Relaxed structures from a DFT study of Cl on C's site at the Si core of the basal 30° Shockley partial in SiC (P63mc)

They can include metastable forms and reference structures, such as a clean host or a free molecule. Learned potentials proposed many of the starting structures, and made any amorphous part.

The defect in the perfect supercell (C447ClSi448, net moment 1 μB), relaxed in r2SCAN:
896
Lattice="18.6574 -20.1532 -1.5388 18.6574 20.1532 1.5388 0 0 12.3107" pbc="T T T"
Si 17.763 -17.613 0
C 17.764 -15.726 0
Si 15.986 -15.105 0
Si 21.324 -15.105 0
C 15.99 -13.218 0
C 21.325 -13.221 0
Si 14.212 -12.592 0
Si 19.545 -12.592 0
Si 24.88 -12.592 0
C 14.214 -10.697 0
C 19.546 -10.698 0
C 24.878 -10.699 0
Si 10.661 -10.077 0
Si 15.992 -10.075 0
Si 21.323 -10.074 0
Si 26.655 -10.076 0
C 10.662 -8.188 0
C 15.992 -8.186 0
C 21.323 -8.187 0
C 26.654 -8.188 0
Si 7.109 -7.561 0
Si 12.439 -7.557 0
Si 17.769 -7.556 0
Si 23.1 -7.556 0
Si 28.43 -7.557 0
C 7.112 -5.665 0
C 12.44 -5.663 0
C 17.77 -5.662 0
C 23.1 -5.662 0
C 28.429 -5.663 0
Si 5.333 -5.048 0.001
Si 10.664 -5.04 0
Si 15.993 -5.039 0
Si 21.323 -5.039 0
Si 26.653 -5.039 0
Si 31.982 -5.04 -0.001
C 5.341 -3.154 -0.002
C 10.666 -3.151 0
C 15.994 -3.151 0
C 21.323 -3.151 0
C 26.651 -3.151 0
C 31.981 -3.151 0
Si 3.57 -2.531 -0.004
Si 8.891 -2.521 -0.001
Si 14.218 -2.52 0
Si 19.546 -2.52 0
Si 24.875 -2.52 0
Si 30.205 -2.519 0
C 3.586 -0.622 -0.016
C 8.893 -0.625 -0.001
C 14.218 -0.625 0
C 19.546 -0.626 0
C 24.874 -0.626 0
C 30.201 -0.624 0
C 35.486 -0.64 0.003
Si 10.669 -0.001 -0.001
Si 15.995 -0.002 0
Si 21.322 -0.002 0
Si 26.65 -0.001 0
C 18.66 -18.202 1.536
Si 20.44 -17.617 1.546
C 15.1 -15.73 1.538
C 20.438 -15.731 1.539
Si 18.651 -15.111 1.544
C 13.324 -13.223 1.539
C 18.657 -13.222 1.54
C 23.991 -13.222 1.54
Si 16.879 -12.591 1.54
Si 22.213 -12.59 1.54
C 11.549 -10.7 1.539
C 16.881 -10.697 1.539
C 22.212 -10.698 1.539
Si 13.326 -10.075 1.539
Si 18.657 -10.074 1.539
Si 23.989 -10.075 1.539
C 7.997 -8.191 1.539
C 13.327 -8.187 1.539
C 18.658 -8.186 1.539
C 23.988 -8.187 1.539
C 29.318 -8.189 1.539
Si 9.774 -7.559 1.539
Si 15.104 -7.556 1.539
Si 20.434 -7.556 1.539
Si 25.765 -7.557 1.539
C 9.776 -5.664 1.539
C 15.105 -5.662 1.539
C 20.435 -5.662 1.539
C 25.764 -5.663 1.539
C 31.094 -5.664 1.539
Si 8 -5.043 1.539
Si 13.329 -5.039 1.539
Si 18.658 -5.039 1.539
Si 23.988 -5.039 1.539
Si 29.318 -5.039 1.539
C 8.003 -3.152 1.539
C 13.329 -3.151 1.539
C 18.658 -3.151 1.539
C 23.987 -3.151 1.539
C 29.316 -3.151 1.539
Si 6.228 -2.525 1.539
Si 11.554 -2.52 1.539
Si 16.882 -2.52 1.539
Si 22.211 -2.52 1.539
Si 27.54 -2.519 1.539
Si 32.869 -2.52 1.539
Cl 0.894 -0.617 1.539
C 6.234 -0.624 1.539
C 11.555 -0.625 1.539
C 16.882 -0.626 1.539
C 22.21 -0.626 1.539
C 27.538 -0.625 1.539
C 32.864 -0.623 1.539
Si 8.013 0.001 1.539
Si 13.331 -0.002 1.539
Si 18.658 -0.002 1.539
Si 23.986 -0.002 1.539
Si 29.315 -0.001 1.539
Si 34.633 0.009 1.539
Si 2.949 0.1 1.539
C 2.693 1.913 1.539
C 8.005 1.89 1.539
C 13.33 1.887 1.539
C 18.658 1.886 1.539
C 23.986 1.886 1.539
C 29.313 1.888 1.539
C 34.647 1.896 1.539
Si 4.481 2.548 1.539
Si 9.782 2.521 1.539
Si 15.107 2.517 1.539
Si 20.435 2.517 1.539
Si 25.763 2.518 1.539
Si 31.089 2.519 1.539
C 4.451 4.428 1.539
C 9.777 4.414 1.539
C 15.105 4.411 1.539
C 20.434 4.41 1.539
C 25.764 4.412 1.539
C 31.092 4.415 1.539
Si 8.002 5.042 1.539
Si 13.329 5.036 1.539
Si 18.658 5.034 1.539
Si 23.987 5.035 1.539
Si 29.316 5.038 1.539
C 7.999 6.929 1.539
C 13.327 6.923 1.539
C 18.658 6.921 1.539
C 23.988 6.923 1.539
C 29.317 6.927 1.539
Si 11.552 7.557 1.539
Si 16.881 7.552 1.539
Si 22.211 7.552 1.539
Si 27.541 7.556 1.539
C 16.88 9.445 1.539
C 22.212 9.446 1.538
C 11.549 9.45 1.539
C 27.541 9.451 1.539
Si 13.326 10.073 1.539
Si 18.657 10.067 1.538
Si 23.989 10.07 1.538
C 13.325 11.961 1.539
C 18.657 11.954 1.537
C 23.991 11.957 1.537
Si 15.102 12.589 1.538
Si 20.438 12.577 1.533
C 15.099 14.483 1.537
C 20.444 14.464 1.522
Si 18.66 15.079 1.546
C 18.629 16.984 1.491
Si 16.867 17.624 1.534
Si 17.749 -17.632 3.104
C 17.761 -15.727 3.086
Si 15.987 -15.108 3.081
Si 21.325 -15.107 3.08
C 15.989 -13.219 3.078
C 21.324 -13.221 3.078
Si 14.212 -12.592 3.078
Si 19.546 -12.59 3.078
Si 24.879 -12.592 3.079
C 14.214 -10.697 3.078
C 19.547 -10.697 3.078
C 24.878 -10.699 3.078
Si 10.661 -10.077 3.078
Si 15.991 -10.074 3.078
Si 21.323 -10.074 3.078
Si 26.655 -10.076 3.078
C 10.662 -8.188 3.078
C 15.992 -8.186 3.078
C 21.323 -8.186 3.078
C 26.654 -8.188 3.078
Si 7.109 -7.561 3.078
Si 12.439 -7.557 3.078
Si 17.769 -7.556 3.078
Si 23.1 -7.556 3.078
Si 28.43 -7.557 3.078
C 7.112 -5.665 3.078
C 12.44 -5.663 3.078
C 17.77 -5.662 3.078
C 23.1 -5.662 3.078
C 28.429 -5.663 3.078
Si 5.333 -5.048 3.076
Si 10.664 -5.04 3.078
Si 15.993 -5.039 3.078
Si 21.323 -5.039 3.078
Si 26.653 -5.039 3.078
Si 31.982 -5.04 3.079
C 5.341 -3.154 3.08
C 10.666 -3.151 3.078
C 15.994 -3.151 3.078
C 21.323 -3.151 3.078
C 26.651 -3.151 3.078
C 31.981 -3.151 3.078
Si 3.57 -2.531 3.082
Si 8.891 -2.521 3.078
Si 14.218 -2.52 3.078
Si 19.546 -2.52 3.078
Si 24.875 -2.52 3.078
Si 30.205 -2.519 3.078
C 3.586 -0.622 3.094
C 8.893 -0.625 3.079
C 14.218 -0.625 3.078
C 19.546 -0.626 3.078
C 24.874 -0.626 3.078
C 30.201 -0.624 3.078
C 35.486 -0.64 3.075
Si 5.376 0.006 3.092
Si 10.669 -0.001 3.078
Si 15.995 -0.002 3.078
Si 21.322 -0.002 3.078
Si 26.65 -0.001 3.078
Si 31.978 0.001 3.081
C 5.346 1.894 3.081
C 10.667 1.888 3.078
C 15.994 1.886 3.078
C 21.322 1.886 3.078
C 26.65 1.887 3.078
C 31.977 1.89 3.077
Si 7.124 2.526 3.081
Si 12.444 2.518 3.078
Si 17.771 2.517 3.078
Si 23.099 2.517 3.078
Si 28.426 2.519 3.078
Si 33.749 2.53 3.082
C 7.114 4.418 3.078
C 12.441 4.412 3.078
C 17.77 4.41 3.078
C 23.099 4.411 3.078
C 28.428 4.414 3.078
Si 5.338 5.047 3.082
Si 10.666 5.038 3.078
Si 15.994 5.034 3.078
Si 21.323 5.034 3.078
Si 26.652 5.036 3.078
Si 31.98 5.041 3.078
C 10.663 6.926 3.078
C 15.992 6.922 3.078
C 21.323 6.921 3.078
C 26.652 6.925 3.078
Si 8.887 7.559 3.078
Si 14.215 7.553 3.078
Si 19.546 7.552 3.078
Si 24.876 7.554 3.078
Si 30.205 7.559 3.078
C 14.213 9.446 3.078
C 19.546 9.445 3.078
C 24.877 9.448 3.078
C 8.885 9.453 3.078
Si 10.662 10.076 3.078
Si 15.99 10.067 3.078
Si 21.324 10.067 3.078
Si 26.653 10.073 3.078
C 15.987 11.951 3.078
C 21.325 11.954 3.078
Si 12.438 12.594 3.078
Si 17.763 12.577 3.078
Si 23.105 12.585 3.078
C 17.75 14.463 3.078
C 23.108 14.474 3.078
Si 15.985 15.1 3.078
Si 21.313 15.078 3.078
C 15.99 16.993 3.078
C 21.382 16.983 3.078
Si 19.546 17.051 3.078
Si 37.047 0.2 3.542
C 18.662 -18.244 4.635
Si 20.432 -17.622 4.627
C 15.096 -15.729 4.62
C 20.435 -15.73 4.617
Si 18.653 -15.105 4.618
C 13.323 -13.222 4.617
C 18.658 -13.217 4.618
C 23.99 -13.224 4.617
Si 16.879 -12.589 4.617
Si 22.213 -12.591 4.617
C 11.549 -10.699 4.617
C 16.88 -10.696 4.617
C 22.212 -10.698 4.617
Si 13.325 -10.075 4.617
Si 18.657 -10.073 4.617
Si 23.989 -10.075 4.617
C 7.997 -8.19 4.617
C 13.327 -8.187 4.617
C 18.658 -8.186 4.617
C 23.988 -8.187 4.617
C 29.318 -8.19 4.617
Si 9.774 -7.559 4.617
Si 15.104 -7.556 4.617
Si 20.435 -7.556 4.617
Si 25.765 -7.557 4.617
C 9.776 -5.664 4.617
C 15.105 -5.662 4.617
C 20.435 -5.662 4.617
C 25.764 -5.663 4.617
C 31.093 -5.665 4.617
Si 8 -5.042 4.617
Si 13.329 -5.039 4.617
Si 18.658 -5.039 4.617
Si 23.988 -5.039 4.617
Si 29.317 -5.039 4.617
C 8.003 -3.152 4.618
C 13.33 -3.151 4.617
C 18.658 -3.151 4.617
C 23.987 -3.151 4.616
C 29.316 -3.151 4.617
Si 6.229 -2.525 4.62
Si 11.554 -2.52 4.617
Si 16.882 -2.52 4.617
Si 22.211 -2.52 4.616
Si 27.54 -2.52 4.617
Si 32.866 -2.518 4.62
C 6.236 -0.626 4.626
C 11.555 -0.625 4.617
C 16.882 -0.626 4.617
C 22.21 -0.626 4.616
C 27.537 -0.625 4.616
C 32.857 -0.622 4.625
Si 2.674 0.012 4.63
Si 8.012 0 4.621
Si 13.332 -0.002 4.617
Si 18.659 -0.002 4.617
Si 23.986 -0.002 4.616
Si 29.313 -0.001 4.617
Si 34.636 0.018 4.642
C 2.668 1.895 4.619
C 8.005 1.889 4.619
C 13.33 1.887 4.617
C 18.658 1.886 4.617
C 23.986 1.886 4.616
C 29.313 1.888 4.617
C 34.621 1.908 4.622
Si 4.45 2.526 4.62
Si 9.782 2.52 4.618
Si 15.107 2.517 4.617
Si 20.435 2.517 4.617
Si 25.762 2.518 4.616
Si 31.091 2.521 4.617
C 4.446 4.418 4.616
C 9.777 4.414 4.617
C 15.105 4.411 4.617
C 20.435 4.41 4.617
C 25.763 4.412 4.616
C 31.092 4.416 4.617
Si 8.002 5.041 4.618
Si 13.329 5.036 4.617
Si 18.658 5.034 4.617
Si 23.987 5.035 4.617
Si 29.316 5.038 4.617
C 7.998 6.928 4.617
C 13.327 6.923 4.617
C 18.658 6.921 4.617
C 23.988 6.923 4.617
C 29.317 6.927 4.617
Si 11.552 7.557 4.617
Si 16.881 7.552 4.617
Si 22.211 7.552 4.617
Si 27.54 7.556 4.617
C 16.88 9.445 4.617
C 22.212 9.446 4.617
C 11.549 9.45 4.617
C 27.541 9.451 4.617
Si 13.326 10.073 4.617
Si 18.657 10.067 4.617
Si 23.989 10.07 4.617
C 13.325 11.961 4.617
C 18.657 11.954 4.618
C 23.991 11.957 4.618
Si 15.102 12.589 4.617
Si 20.438 12.577 4.622
C 15.099 14.483 4.619
C 20.444 14.464 4.633
Si 18.66 15.079 4.61
Si 16.867 17.624 4.621
C 0.92 -0.639 4.657
C 18.629 16.983 4.664
Si 17.766 -17.614 6.155
C 17.761 -15.723 6.155
Si 15.985 -15.104 6.156
Si 21.324 -15.108 6.155
C 15.989 -13.217 6.156
C 21.324 -13.221 6.155
Si 14.212 -12.591 6.156
Si 19.546 -12.588 6.155
Si 24.879 -12.593 6.155
C 14.214 -10.697 6.155
C 19.547 -10.695 6.155
C 24.877 -10.699 6.155
Si 10.661 -10.077 6.156
Si 15.991 -10.074 6.155
Si 21.323 -10.073 6.155
Si 26.654 -10.076 6.155
C 10.662 -8.188 6.156
C 15.992 -8.186 6.155
C 21.323 -8.186 6.155
C 26.653 -8.188 6.155
Si 7.109 -7.56 6.156
Si 12.439 -7.557 6.155
Si 17.769 -7.556 6.155
Si 23.1 -7.556 6.155
Si 28.43 -7.558 6.155
C 7.111 -5.664 6.156
C 12.44 -5.662 6.156
C 17.77 -5.662 6.155
C 23.1 -5.662 6.155
C 28.428 -5.664 6.155
Si 5.334 -5.042 6.156
Si 10.664 -5.04 6.156
Si 15.993 -5.039 6.155
Si 21.323 -5.039 6.155
Si 26.653 -5.039 6.155
Si 31.982 -5.041 6.156
C 5.334 -3.151 6.156
C 10.666 -3.151 6.156
C 15.994 -3.151 6.155
C 21.323 -3.151 6.155
C 26.651 -3.151 6.155
C 31.978 -3.153 6.157
Si 3.556 -2.52 6.157
Si 8.891 -2.521 6.157
Si 14.218 -2.52 6.155
Si 19.546 -2.52 6.155
Si 24.875 -2.52 6.155
Si 30.202 -2.52 6.156
C 3.561 -0.622 6.157
C 8.894 -0.625 6.158
C 14.219 -0.625 6.155
C 19.546 -0.626 6.155
C 24.873 -0.626 6.155
C 30.195 -0.625 6.157
C 35.523 -0.634 6.171
Si 5.338 0.001 6.161
Si 10.669 -0.001 6.157
Si 15.995 -0.002 6.155
Si 21.323 -0.002 6.155
Si 26.649 -0.001 6.155
Si 31.97 0.001 6.159
Si 37.292 0.02 6.17
C 5.338 1.89 6.155
C 10.667 1.887 6.156
C 15.994 1.886 6.155
C 21.322 1.886 6.155
C 26.649 1.887 6.155
C 31.972 1.891 6.159
Si 7.115 2.521 6.156
Si 12.444 2.518 6.156
Si 17.771 2.517 6.155
Si 23.099 2.517 6.155
Si 28.425 2.519 6.155
Si 33.744 2.53 6.16
C 7.111 4.415 6.155
C 12.441 4.412 6.156
C 17.77 4.41 6.155
C 23.099 4.411 6.155
C 28.427 4.414 6.155
Si 5.334 5.041 6.157
Si 10.666 5.038 6.156
Si 15.994 5.035 6.156
Si 21.323 5.034 6.155
Si 26.651 5.036 6.155
Si 31.978 5.042 6.157
C 10.663 6.926 6.156
C 15.993 6.922 6.156
C 21.323 6.922 6.156
C 26.652 6.925 6.155
Si 8.887 7.559 6.156
Si 14.216 7.554 6.156
Si 19.546 7.552 6.156
Si 24.876 7.554 6.156
Si 30.204 7.559 6.156
C 14.214 9.448 6.155
C 19.547 9.445 6.156
C 24.877 9.449 6.156
C 8.885 9.452 6.156
Si 10.662 10.076 6.156
Si 15.992 10.07 6.155
Si 21.325 10.066 6.158
Si 26.653 10.074 6.156
C 15.99 11.956 6.156
C 21.326 11.951 6.16
Si 12.438 12.594 6.156
Si 17.766 12.585 6.159
Si 23.101 12.588 6.156
C 17.764 14.472 6.161
C 23.105 14.486 6.157
Si 15.991 15.106 6.157
Si 21.327 15.102 6.159
C 15.984 16.997 6.159
C 21.326 17 6.153
Si 19.545 17.626 6.166
C 18.662 -18.244 7.676
Si 20.432 -17.622 7.684
C 15.096 -15.729 7.691
C 20.435 -15.73 7.694
Si 18.653 -15.105 7.693
C 13.323 -13.222 7.694
C 18.658 -13.217 7.693
C 23.99 -13.224 7.694
Si 16.879 -12.589 7.694
Si 22.213 -12.591 7.694
C 11.549 -10.699 7.694
C 16.88 -10.696 7.694
C 22.212 -10.698 7.694
Si 13.326 -10.075 7.694
Si 18.657 -10.073 7.694
Si 23.989 -10.075 7.694
C 7.997 -8.19 7.694
C 13.327 -8.187 7.694
C 18.658 -8.186 7.694
C 23.988 -8.187 7.694
C 29.318 -8.19 7.694
Si 9.774 -7.558 7.694
Si 15.104 -7.556 7.694
Si 20.435 -7.556 7.694
Si 25.765 -7.557 7.694
C 9.776 -5.663 7.694
C 15.105 -5.662 7.694
C 20.435 -5.662 7.694
C 25.764 -5.663 7.694
C 31.093 -5.665 7.694
Si 7.999 -5.041 7.694
Si 13.329 -5.039 7.694
Si 18.658 -5.039 7.694
Si 23.988 -5.039 7.694
Si 29.317 -5.04 7.694
C 8 -3.151 7.694
C 13.33 -3.151 7.694
C 18.658 -3.151 7.694
C 23.987 -3.151 7.694
C 29.314 -3.152 7.694
Si 6.224 -2.521 7.694
Si 11.555 -2.52 7.694
Si 16.882 -2.52 7.694
Si 22.211 -2.52 7.694
Si 27.538 -2.52 7.694
Si 32.867 -2.521 7.694
C 0.883 -0.619 7.694
C 6.227 -0.625 7.694
C 11.556 -0.625 7.694
C 16.882 -0.626 7.694
C 22.21 -0.626 7.694
C 27.534 -0.625 7.694
C 32.859 -0.624 7.694
Si 2.659 0.002 7.694
Si 8.004 0 7.694
Si 13.332 -0.002 7.694
Si 18.659 -0.002 7.694
Si 23.986 -0.002 7.694
Si 29.309 -0.001 7.694
Si 34.633 -0.001 7.694
C 2.673 1.891 7.694
C 8.002 1.888 7.694
C 13.331 1.887 7.694
C 18.658 1.886 7.694
C 23.986 1.886 7.694
C 29.309 1.889 7.694
C 34.643 1.895 7.694
Si 4.447 2.521 7.694
Si 9.779 2.519 7.694
Si 15.107 2.517 7.694
Si 20.435 2.516 7.694
Si 25.763 2.517 7.694
Si 31.084 2.521 7.694
C 4.444 4.416 7.694
C 9.776 4.414 7.694
C 15.105 4.411 7.694
C 20.434 4.41 7.694
C 25.763 4.412 7.694
C 31.089 4.417 7.694
Si 8 5.039 7.694
Si 13.33 5.036 7.694
Si 18.658 5.034 7.694
Si 23.987 5.035 7.694
Si 29.314 5.038 7.694
C 7.998 6.927 7.694
C 13.328 6.924 7.694
C 18.658 6.921 7.694
C 23.988 6.923 7.694
C 29.316 6.928 7.694
Si 11.552 7.557 7.694
Si 16.881 7.553 7.694
Si 22.212 7.552 7.695
Si 27.54 7.557 7.694
C 16.881 9.447 7.694
C 22.213 9.445 7.696
C 11.55 9.45 7.694
C 27.541 9.452 7.694
Si 13.327 10.073 7.694
Si 18.659 10.069 7.695
Si 23.989 10.072 7.695
C 13.325 11.961 7.694
C 18.659 11.956 7.696
C 23.99 11.961 7.695
Si 15.102 12.59 7.694
Si 20.435 12.589 7.695
C 15.099 14.483 7.694
C 20.435 14.486 7.696
Si 18.654 15.106 7.694
C 18.655 16.997 7.698
Si 16.873 17.627 7.699
Si 17.749 -17.632 9.207
C 17.761 -15.727 9.225
Si 15.987 -15.108 9.23
Si 21.325 -15.107 9.231
C 15.989 -13.219 9.233
C 21.324 -13.221 9.233
Si 14.212 -12.592 9.233
Si 19.546 -12.59 9.233
Si 24.879 -12.592 9.232
C 14.214 -10.697 9.233
C 19.547 -10.697 9.233
C 24.878 -10.699 9.233
Si 10.661 -10.077 9.233
Si 15.991 -10.074 9.233
Si 21.323 -10.074 9.233
Si 26.654 -10.076 9.233
C 10.662 -8.188 9.233
C 15.992 -8.186 9.233
C 21.323 -8.186 9.233
C 26.653 -8.188 9.233
Si 7.109 -7.56 9.233
Si 12.439 -7.557 9.233
Si 17.769 -7.556 9.233
Si 23.1 -7.556 9.233
Si 28.43 -7.558 9.233
C 7.111 -5.664 9.233
C 12.44 -5.662 9.233
C 17.77 -5.662 9.233
C 23.1 -5.662 9.233
C 28.429 -5.664 9.233
Si 5.334 -5.042 9.233
Si 10.664 -5.04 9.233
Si 15.993 -5.039 9.233
Si 21.323 -5.039 9.233
Si 26.653 -5.039 9.233
Si 31.982 -5.041 9.233
C 5.334 -3.151 9.233
C 10.666 -3.151 9.233
C 15.994 -3.151 9.233
C 21.323 -3.151 9.233
C 26.651 -3.151 9.233
C 31.978 -3.153 9.232
Si 3.556 -2.52 9.231
Si 8.891 -2.521 9.232
Si 14.218 -2.52 9.233
Si 19.546 -2.52 9.233
Si 24.875 -2.52 9.233
Si 30.202 -2.52 9.233
C 3.561 -0.623 9.232
C 8.894 -0.625 9.231
C 14.219 -0.626 9.233
C 19.546 -0.626 9.233
C 24.873 -0.626 9.233
C 30.195 -0.625 9.232
C 35.523 -0.634 9.218
Si 5.338 0.001 9.228
Si 10.67 -0.001 9.232
Si 15.995 -0.002 9.233
Si 21.322 -0.002 9.233
Si 26.649 -0.002 9.234
Si 31.97 0.001 9.23
Si 37.292 0.02 9.219
C 5.338 1.89 9.233
C 10.667 1.887 9.232
C 15.994 1.886 9.233
C 21.322 1.886 9.233
C 26.649 1.887 9.234
C 31.972 1.891 9.23
Si 7.115 2.521 9.232
Si 12.444 2.518 9.233
Si 17.771 2.517 9.233
Si 23.099 2.517 9.233
Si 28.425 2.519 9.234
Si 33.744 2.53 9.229
C 7.111 4.415 9.233
C 12.441 4.412 9.233
C 17.77 4.41 9.233
C 23.099 4.411 9.233
C 28.427 4.414 9.234
Si 5.334 5.041 9.232
Si 10.666 5.038 9.233
Si 15.994 5.035 9.233
Si 21.323 5.033 9.233
Si 26.651 5.036 9.233
Si 31.978 5.042 9.232
C 10.663 6.926 9.233
C 15.993 6.923 9.233
C 21.323 6.921 9.233
C 26.652 6.925 9.233
Si 8.887 7.559 9.233
Si 14.216 7.555 9.233
Si 19.547 7.552 9.233
Si 24.876 7.555 9.233
Si 30.204 7.559 9.233
C 14.215 9.449 9.233
C 19.547 9.445 9.233
C 24.877 9.449 9.233
C 8.885 9.452 9.233
Si 10.662 10.076 9.233
Si 15.993 10.072 9.233
Si 21.324 10.07 9.233
Si 26.654 10.074 9.233
C 15.992 11.959 9.233
C 21.324 11.96 9.233
Si 12.437 12.594 9.233
Si 17.769 12.589 9.233
Si 23.1 12.592 9.233
C 17.767 14.483 9.233
C 23.101 14.489 9.233
Si 15.988 15.105 9.233
Si 21.321 15.112 9.233
C 15.985 16.99 9.233
C 21.323 17.004 9.233
Si 19.541 17.638 9.233
C 0.92 -0.639 10.732
Si 34.636 0.018 10.747
C 18.66 -18.202 10.775
Si 20.44 -17.617 10.765
C 15.1 -15.73 10.773
C 20.438 -15.731 10.772
Si 18.651 -15.111 10.767
C 13.324 -13.223 10.772
C 18.657 -13.222 10.771
C 23.991 -13.222 10.771
Si 16.879 -12.591 10.771
Si 22.213 -12.59 10.771
C 11.549 -10.7 10.772
C 16.881 -10.697 10.772
C 22.212 -10.698 10.772
Si 13.326 -10.075 10.772
Si 18.657 -10.074 10.772
Si 23.989 -10.075 10.772
C 7.997 -8.19 10.771
C 13.327 -8.187 10.772
C 18.658 -8.186 10.772
C 23.988 -8.187 10.772
C 29.318 -8.19 10.772
Si 9.774 -7.559 10.772
Si 15.104 -7.556 10.772
Si 20.434 -7.556 10.772
Si 25.765 -7.557 10.772
C 9.776 -5.664 10.772
C 15.105 -5.662 10.772
C 20.435 -5.662 10.772
C 25.764 -5.663 10.772
C 31.093 -5.665 10.772
Si 8 -5.042 10.771
Si 13.329 -5.039 10.772
Si 18.658 -5.039 10.772
Si 23.988 -5.039 10.772
Si 29.317 -5.039 10.772
C 8.003 -3.152 10.771
C 13.33 -3.151 10.772
C 18.658 -3.151 10.772
C 23.987 -3.151 10.772
C 29.316 -3.151 10.772
Si 6.229 -2.525 10.768
Si 11.554 -2.52 10.772
Si 16.882 -2.52 10.772
Si 22.211 -2.52 10.772
Si 27.54 -2.52 10.772
Si 32.866 -2.518 10.769
C 6.236 -0.626 10.763
C 11.555 -0.625 10.771
C 16.882 -0.626 10.772
C 22.21 -0.626 10.772
C 27.537 -0.625 10.772
C 32.857 -0.622 10.764
Si 2.674 0.012 10.758
Si 8.012 0 10.768
Si 13.332 -0.002 10.772
Si 18.659 -0.002 10.772
Si 23.986 -0.002 10.772
Si 29.313 -0.001 10.772
C 2.668 1.895 10.77
C 8.005 1.889 10.77
C 13.33 1.887 10.772
C 18.658 1.886 10.772
C 23.986 1.886 10.772
C 29.313 1.888 10.772
C 34.621 1.909 10.767
Si 4.45 2.526 10.768
Si 9.782 2.52 10.771
Si 15.107 2.517 10.772
Si 20.435 2.516 10.772
Si 25.762 2.517 10.772
Si 31.091 2.521 10.772
C 4.446 4.418 10.772
C 9.777 4.414 10.771
C 15.105 4.411 10.772
C 20.434 4.41 10.772
C 25.763 4.412 10.772
C 31.092 4.416 10.772
Si 8.002 5.041 10.77
Si 13.33 5.036 10.772
Si 18.658 5.034 10.772
Si 23.987 5.035 10.772
Si 29.316 5.038 10.772
C 7.998 6.928 10.771
C 13.328 6.924 10.772
C 18.658 6.921 10.772
C 23.988 6.923 10.772
C 29.317 6.927 10.772
Si 11.552 7.557 10.772
Si 16.881 7.553 10.772
Si 22.212 7.552 10.771
Si 27.541 7.556 10.772
C 16.881 9.447 10.772
C 22.213 9.445 10.77
C 11.55 9.45 10.772
C 27.542 9.451 10.772
Si 13.327 10.073 10.772
Si 18.659 10.069 10.771
Si 23.989 10.072 10.771
C 13.325 11.961 10.772
C 18.659 11.956 10.77
C 23.99 11.961 10.771
Si 15.102 12.59 10.772
Si 20.435 12.589 10.771
C 15.099 14.483 10.772
C 20.435 14.486 10.77
Si 18.654 15.106 10.773
C 18.655 16.997 10.768
Si 16.873 17.627 10.767
Si 37.047 0.2 11.847
Si 5.376 0.006 12.297
Si 31.978 0.001 12.308
C 5.346 1.894 12.307
C 10.667 1.888 12.31
C 15.994 1.886 12.311
C 21.322 1.886 12.311
C 26.65 1.887 12.311
C 31.977 1.89 12.312
Si 7.124 2.526 12.308
Si 12.444 2.518 12.31
Si 17.771 2.517 12.311
Si 23.099 2.517 12.311
Si 28.426 2.519 12.311
Si 33.749 2.53 12.307
C 7.114 4.418 12.31
C 12.441 4.412 12.31
C 17.77 4.41 12.311
C 23.099 4.411 12.311
C 28.428 4.414 12.311
Si 5.338 5.047 12.307
Si 10.666 5.038 12.31
Si 15.994 5.035 12.311
Si 21.323 5.034 12.311
Si 26.652 5.036 12.311
Si 31.98 5.041 12.311
C 10.663 6.926 12.311
C 15.992 6.922 12.31
C 21.323 6.922 12.31
C 26.652 6.925 12.311
Si 8.887 7.559 12.31
Si 14.216 7.554 12.311
Si 19.546 7.552 12.31
Si 24.876 7.554 12.31
Si 30.205 7.559 12.311
C 14.214 9.448 12.311
C 19.547 9.445 12.31
C 24.877 9.448 12.31
C 8.885 9.453 12.311
Si 10.662 10.076 12.311
Si 15.992 10.07 12.311
Si 21.325 10.066 12.308
Si 26.653 10.074 12.31
C 15.99 11.956 12.31
C 21.326 11.951 12.306
Si 12.438 12.594 12.311
Si 17.766 12.585 12.307
Si 23.101 12.588 12.31
C 17.764 14.472 12.306
C 23.105 14.486 12.309
Si 15.991 15.106 12.31
Si 21.327 15.102 12.307
C 15.984 16.997 12.307
C 21.326 17 12.313
Si 19.545 17.626 12.3
